According to DFT (r2SCAN), SrLaCuO4(100) surface (I4mm) (9.5 Å thick) has a work function of 4.03 eV.
At the DFT-LDA level, NbAlN2(11-20) surface (P-3m1) (7.2 Å thick) shows a mean distance to the nearest neighbour of 1.986 Å, a distance between the film's outermost nuclei of 6.251 Å and a shortest distance between two atoms of 1.910 Å.
At the DFT-LDA level, a (010) slab of tsumgallite (HGaO2) (7.4 Å thick) shows an ionization potential of 6.99 eV.
At the DFT (r2SCAN) level, RuWO5 (Pm) shows a density of states within about 0.4 eV of the Fermi level of 0.259 states/eV per atom.
At the DFT (PBEsol) level, CuSrH3 (Pm-3m) shows a lattice constant a of 3.706 Å.
According to DFT (PBEsol), a 2D slab of TiSSe has a density of states within about 0.4 eV of the Fermi level of 0.259 states/eV per atom.
According to PBE+D3(BJ), Tl2O (R-3m) has a hole mass (harmonic mean over directions) of 0.146 m_e.
At the DFT (PBEsol) level, Rb3Na (Fm-3m) shows a density of states within about 0.4 eV of the Fermi level of 0.749 states/eV per atom, a Drude plasma energy (mean over directions) of 3.098 eV and a resistivity times mean free path, ρλ (mean over directions) of 31.07 10⁻¹⁶ Ω m².